Computed values

monoclinic RuAsP in P2/m by SevenNet-l3i5 (machine-learned potential) → mean atomic volume 15.9 Å^3/atom
C2H9N5S7 in P-1 by rVV10 (remark: without LO-TO splitting) → highest phonon wavenumber at q = 0 (without LO–TO splitting) 3395 cm-1
orthorhombic CaAuZn in Pnma by r2SCAN meta-GGA → near-Fermi-level density of states (DOS, window half-width ≈ 0.4 eV) 0.507 states/eV per atom
orthorhombic V<sub>3</sub>RhPt<sub>4</sub> in Amm2 by vdW-DF-cx → near-Fermi-level density of states (DOS, window half-width ≈ 0.2 eV) 1.041 states/eV per atom
tetragonal InGaAlP<sub>3</sub> in I4mm, cell parameters taken from InGaAlAs<sub>3</sub> by SCAN → near-Fermi-level density of states (DOS, window half-width ≈ 0.2 eV) 0.311 states/eV per atom
Ti4CoAl3 in Cm, +1% biaxial strain in the (001) plane by r2SCAN meta-GGA → lattice constant a 10.63 Å, cell parameter along the b axis 3.053 Å, unit cell dimension c 9.083 Å, crystal density 4.439 g cm⁻³, mean nearest-neighbour distance 2.620 Å, shortest Al–X distance (X in the first shell) 2.562 Å
tetragonal MnFeIr<sub>2</sub>Co<sub>2</sub>Pb<sub>2</sub> in P-4m2 by BEEF-vdW → mean atomic volume 16.0 Å^3/atom
ZrVGe in I4/mmm by GGA-PBEsol → mean atomic volume 16.5 Å^3/atom
monoclinic Ba<sub>2</sub>Si<sub>3</sub>O<sub>8</sub> in P2<sub>1</sub>, -1.5% (001) biaxial strain by HSE06 hybrid DFT → calculated direct band gap 6.343 eV
cubic NaTaO3 in Pm-3m by GGA-PBEsol → crystal density 6.791 g cm⁻³, mean nearest-neighbour distance 2.138 Å, lattice constant a 3.949 Å, average distance from the Na site to its 12 nearest neighbors 2.793 Å [expt.: a = 3.89 Å (perovskite, cubic perovskite cell); NaTaO3 (Pnma): density 7.127 g/cm³ (single crystal)]
IrCu6 in R-3m, +1% uniaxial strain along [0001], other dimensions held by r2SCAN meta-GGA → calculated VBM–CBM gap 0.00 eV
trigonal NiPtO<sub>4</sub> in P-3m1, -3% [0001] uniaxial strain, lateral dimensions fixed by rVV10 → calculated direct band gap 0.537 eV